Computed values

| crystal | symmetry | case | method | volume [Å³/atom] |
|---|---|---|---|---|
| AgPtF6 | R-3, #148 | at a pressure of 12 GPa | LDA | 10.8 |